Computed values

At the AM05 level, W substituting for Hf in Sc3HfPd4 in R-3m (1 in 4) (remark: doubtful: it includes the strain energy of another functional's geometry) shows a substitution energy of 2.86 eV.
According to r2SCAN+SOC, the (111) Ti₃In surface in #221 (film 9.5 angstroms in thickness) has a vacuum work function of 4.36 eV.
At the r2SCAN level, Ag₄CuS₂ in #166 shows a unit cell dimension a of 4.519 Å, a cell parameter along the c axis of 21.67 Å, a mass density of 7.266 g cm⁻³, a mean nearest-neighbor separation of 2.488 Å and a min. internuclear distance of 2.252 Å.
At the r2SCAN level, Pt5PdAg2 in Fmmm shows a unit cell dimension a of 5.527 Å, a lattice parameter b of 5.528 Å, a cell parameter along the c axis of 16.45 Å, a mass density of 17.15 g cm⁻³, a mean nearest-neighbor separation of 2.763 Å and an avg. distance from Pd to its 12 NNs of 2.775 Å.
At the r2SCAN level, SnHgS₂ in #166 shows a unit cell dimension a of 3.659 Å, a cell parameter along the c axis of 27.39 Å, a mass density of 6.016 g cm⁻³, a mean nearest-neighbor separation of 2.846 Å and a min. internuclear distance of 2.575 Å.
According to r2SCAN+SOC, the (100) Nb₈Sn surface in #139 (film 9.8 angstroms in thickness) has a surface formation energy of 2.63 J/m2.
According to BEEF-vdW, a tantalum-for-palladium substitution in CsCl-type PdCu (1 out of 16) (remark: doubtful: it includes the strain energy of another functional's geometry) has a substitution energy of -0.03 eV.
According to r2SCAN, Ag₂HgSiOTe₂Se in #8 has a harmonic mean of the directional hole effective masses of 0.421 m₀ and a mixing energy relative to Ag₂HgSiOTe₃ and Ag₂HgSiOSe₃ in the Cm structure of 0.109 meV atom⁻¹.
According to r2SCAN+SOC, the (110) CdHgS₂ surface in #122 (film 6.2 angstroms in thickness) has an E_vac − E_VBM of 5.91 eV.
According to PBEsol, PbCd₂Se₃ in #15 has a V/N of 24.2 Å³ per atom.
At the r2SCAN level, ZrPdIn2 in Cmcm shows a unit cell dimension a of 4.433 Å, a lattice parameter b of 10.48 Å, a cell parameter along the c axis of 6.987 Å, a mass density of 8.746 g cm⁻³, a mean nearest-neighbor separation of 2.731 Å and a min. internuclear distance of 2.685 Å.
At the r2SCAN level, Br substituting for S (site 2 of 3) in Ag2CdGeS4 in Pmn21 (1 in 16) shows a unit cell dimension a of 7.769 Å, a lattice parameter b of 7.103 Å, a cell parameter along the c axis of 6.789 Å, an average distance from the dopant site to its 4 nearest neighbors of 2.809 Å and a change in average atomic volume of 1.850 %.
According to HSEsol+SOC, Bi₂VSbO₈ in #82 has an incompressibility of 143 GPa.
According to SevenNet-0 (machine-learned potential), Ti₂NiAu in #99 has a shear modulus (VRH average) of 24.43 GPa, a Hill Young's modulus EH of 69.36 GPa, a single-crystal elastic constant C11 of 146.3 GPa, a single-crystal elastic constant C12 of 141.0 GPa, a single-crystal elastic constant C13 of 124.3 GPa and a single-crystal elastic constant C33 of 240.8 GPa.
According to r2SCAN+D3(BJ), a neutral Mg vacancy (site 2 of 2) in MgZn2O3 in Pm (24-atom cell) has a cell spin magnetic moment of 2 Bohr magnetons and a max. atomic spin moment ms of 0.433 Bohr magnetons.
At the PBEsol level, NbCu₂Zn₃ in #123 shows a lowest zone-centre optic mode frequency (negative when imaginary) of 108.0 1/cm.
At the r2SCAN+D3(BJ) level, In₃AlN₂P₂ in #38 shows a calculated energy gap between occupied and unoccupied states of 0.000 eV.
According to PBEsol, CoAu₅In₄ in #8 has a formation enthalpy of -0.09 eV/atom.
At the r2SCAN-L level, the (11-20) TiSe surface in #187 (film 8.4 angstroms in thickness) shows a mean density of states in a window of roughly ±0.2 eV centred on EF of 0.689 states/eV per atom.
According to r2SCAN, a neutral selenium vacancy in MnNiSe₂O₈ in #164 (simulation box of 36 atoms) (remark: not the ground state; doubtful) has an average outward movement of the atoms coordinating the defect site of -0.067 Å and a largest host-atom relaxation distance of 0.681 Å.
According to r2SCAN+D3(BJ), Ta₂Pt₂Se₅Te₃ in #156 has a mean density of states in a window of roughly ±0.4 eV centred on EF of 0.390 states/eV per atom.
According to PBEsol, Al₂PBi in #122 has a calculated widest gap in the density of states around EF of 0.812 eV and a calculated energy gap between occupied and unoccupied states of 0.812 eV.
According to r2SCAN, the (10-10) Sc₂Co₃Si surface in #194 (film 8.6 angstroms in thickness) has a mean density of states in a window of roughly ±0.2 eV centred on EF of 0.878 states/eV per atom, a spin polarisation near the Fermi level of -42.61 % and a max. atomic spin moment ms of 1.663 Bohr magnetons.
At the PBEsol level, SnGe₂SiO₈ in #10 shows a V/N of 9.7 Å³ per atom.